First-principles data

crystal & system & theory & Hirshfeld partial charge summed over the first reactant's atoms [e] & fragment spin population of reactant 1 \\
\hline
intermediate in the gas-phase ligand-exchange reaction MoF$_{5}$ + Al(CH$_{3}$)$_{2}$Cl → MoClF$_{4}$ + Al(CH$_{3}$)$_{2}$F & doublet, with both the old and the new bonds & ωB97X-V & -0.02 & 0.97 \\